## RuCo2Ni3Al6 (space group P2/m), In substituting for Al (site 2 of 3), 8.33% In
HISS results
remark: doubtful
total magnetic moment per cell: 5.079 μ_B

## Pd2NiZn (space group Fm-3m, no. 225), neutral Zn vacancy defect, 32-atom supercell
PBEsol results
total magnetic moment per cell: 6.185 μ_B
largest atomic spin magnetic moment: 0.640 μ_B